DFT results

B_N in h-BN (space group P63/mmc) (at the measured lattice, charge +1, spin 1/2, about C1 symmetry, nucleus: B with 2 N at 1.41 to 1.44 Å and 1 B at 1.83 Å, 1.83 Å from the atom with the most spin) was studied in HSE06 (remark: the state is in doubt), where its e²qQ/h for ¹¹B equals 3.61 MHz, its asymmetry of the EFG tensor equals 0.62, its spin-up minus spin-down electron count in the atom's Voronoi cell equals 0.197 electrons, its integrated s spin density inside the atomic PAW sphere equals 0.029 electrons and its atomic p spin population ρp (PAW sphere) equals 0.111 electrons.